Task: estimate the TASK on r²SCAN geometries result for InGaZnO4 (R3m) with Zr on 4% of the Ga sites (4.9×10²⁰ cm⁻³) (crystal with Ga and Zn in separate layers, periodic array of neutral dopants, at the undoped r2SCAN lattice, no spin-orbit coupling) (remark: not checked against measurements).
Answer: zone-folding-corrected Fermi velocity ratio v_F(doped)/v_F(undoped band) 0.99, spectral weight of the band crossing E_F after unfolding 99 %, contribution of zirconium orbitals to the band on the Fermi surface (FS) 0.3 % and replaced-atom character of the undoped band at the Fermi surface 0.8 %

Q: What does LAK on r²SCAN geometries give for Si₃Ge:Ga (P-4m2, [Ga] = 3.8×10²⁰ cm⁻³, 1.04% of Si sites) (ordered alloy, periodic array of neutral dopants, site beside 2 Si and 2 Ge, at the undoped r2SCAN lattice, site symmetry mm2, no spin-orbit coupling) (remark: not checked against measurements; another form is close in energy, and other methods may prefer it)?
A: The zone-folding-corrected Fermi velocity ratio v_F(doped)/v_F(undoped band) is 0.96, the spectral weight of the band crossing E_F after unfolding is 88 %, the contribution of gallium orbitals to the band on the Fermi surface (FS) is 4.4 % and the replaced-atom character of the undoped band at the Fermi surface is 0.7 %.

Task: estimate the HSE06 on r²SCAN geometries result for Fd-3m Ge_(1−x)P_x with x = 0.781% (3.4×10²⁰ substitutional P atoms per cm³) (neutral dopants in a periodic supercell, undoped r2SCAN lattice parameters, without SOC, CBM taken at L) (remark: not checked against measurements; the mass is rough, as the band is strongly mixed).
Answer: zone-folding-corrected Fermi velocity ratio v_F(doped)/v_F(undoped band) 0.96

Task: estimate the HSE06 on r²SCAN geometries result for F-43m InP with [Te_P] = 1.2×10²¹ cm⁻³ (6.25% of P sites) (periodic dopant array, charge state q = 0, cell fixed to the undoped r2SCAN+rVV10 lattice, no SOC) (remark: not checked against measurements).
Answer: zone-folding-corrected Fermi velocity ratio v_F(doped)/v_F(undoped band) 1.01, spectral weight of the band crossing E_F after unfolding 86 %, contribution of tellurium orbitals to the band on the Fermi surface (FS) 1.7 % and replaced-atom character of the undoped band at the Fermi surface 2.7 %

Q: What does r²SCAN give for F-43m InAs with [Si_In] = 1.1×10²¹ cm⁻³ (6.25% of In sites) (periodic dopant array, charge state q = 0, cell fixed to the undoped r2SCAN+rVV10 lattice, no SOC) (remark: not checked against measurements)?
A: The zone-folding-corrected Fermi velocity ratio v_F(doped)/v_F(undoped band) is 0.96, the spectral weight of the band crossing E_F after unfolding is 84 %, the contribution of silicon orbitals to the band on the Fermi surface (FS) is 6.0 % and the replaced-atom character of the undoped band at the Fermi surface is 3.4 %.

Q: What does TASK on r²SCAN geometries give for P-substituted 3C-SiC (F-43m, 1.56% of the C sublattice, dopant concentration 7.6×10²⁰ cm⁻³) (neutral dopants in a periodic supercell, undoped r2SCAN lattice parameters, without SOC) (remark: not checked against measurements)?
A: The zone-folding-corrected Fermi velocity ratio v_F(doped)/v_F(undoped band) is 1, the spectral weight of the band crossing E_F after unfolding is 95 %, the contribution of phosphorus orbitals to the band on the Fermi surface (FS) is 2.0 % and the replaced-atom character of the undoped band at the Fermi surface is 0.4 %.

Task: estimate the TASK on r²SCAN geometries result for SiGe (F-43m) with P on 6.25% of the Si sites (1.5×10²¹ cm⁻³) (ordered alloy, periodic array of neutral dopants, at the undoped r2SCAN lattice, no spin-orbit coupling) (remark: not checked against measurements).
Answer: zone-folding-corrected Fermi velocity ratio v_F(doped)/v_F(undoped band) 0.97, spectral weight of the band crossing E_F after unfolding 85 %, contribution of phosphorus orbitals to the band on the Fermi surface (FS) 9.4 % and replaced-atom character of the undoped band at the Fermi surface 3.0 %

Q: What does LAK on r²SCAN+rVV10 geometries give for 2H-WS2 (P63/mmc) with N on 2.08% of the S sites (7.7×10²⁰ cm⁻³) (bulk layered crystal, periodic array of neutral dopants, at the undoped r2SCAN+rVV10 lattice, no spin-orbit coupling) (remark: not checked against measurements; the mass is rough, as the band is strongly mixed)?
A: The zone-folding-corrected Fermi velocity ratio v_F(doped)/v_F(undoped band) is 0.90.

Q: What does LAK on r²SCAN geometries give for InGaZnO4 (R3m) with Zr on 25% of the In sites (3.1×10²¹ cm⁻³) (crystal with Ga and Zn in separate layers, periodic array of neutral dopants, at the undoped r2SCAN lattice, no spin-orbit coupling) (remark: not checked against measurements)?
A: The zone-folding-corrected Fermi velocity ratio v_F(doped)/v_F(undoped band) is 0.86, the spectral weight of the band crossing E_F after unfolding is 81 %, the contribution of zirconium orbitals to the band on the Fermi surface (FS) is 9.3 % and the replaced-atom character of the undoped band at the Fermi surface is 5.9 %.

Task: estimate the TASK on r²SCAN geometries result for InGaZnO4 (R3m) with Si on 11.1% of the Zn sites (1.4×10²¹ cm⁻³) (crystal with Ga and Zn in separate layers, periodic array of neutral dopants, at the undoped r2SCAN lattice, no spin-orbit coupling) (remark: not checked against measurements).
Answer: zone-folding-corrected Fermi velocity ratio v_F(doped)/v_F(undoped band) 0.99, spectral weight of the band crossing E_F after unfolding 94 %, contribution of silicon orbitals to the band on the Fermi surface (FS) 0.5 % and replaced-atom character of the undoped band at the Fermi surface 1.1 %

Task: estimate the r²SCAN result for Si (Fd-3m) with Sn on 1.85% of the Si sites (9.2×10²⁰ cm⁻³) (periodic array of neutral dopants, at the undoped r2SCAN lattice, no spin-orbit coupling) (remark: not checked against measurements).
Answer: CB velocity ratio (doped/undoped, corrected for zone folding, at the E_F expected for 1 e⁻ per dopant) 1, spectral weight of the unfolded conduction band at the level corresponding to one electron per dopant 99 %, proportion of conduction-band wavefunction weight on Sn sites at E_F assuming one electron per dopant 2.1 % and contribution of the replaced host atom to the conduction band before doping, at the Fermi level for one electron per dopant 1.9 %

Q: What does HSE06 on r²SCAN geometries give for InGaZnO4 (R3m) with Hf on 25% of the Ga sites (3.1×10²¹ cm⁻³) (crystal with Ga and Zn in separate layers, periodic array of neutral dopants, at the undoped r2SCAN lattice, no spin-orbit coupling) (remark: not checked against measurements)?
A: The zone-folding-corrected Fermi velocity ratio v_F(doped)/v_F(undoped band) is 1.06, the spectral weight of the band crossing E_F after unfolding is 94 %, the contribution of hafnium orbitals to the band on the Fermi surface (FS) is 2.0 % and the replaced-atom character of the undoped band at the Fermi surface is 4.3 %.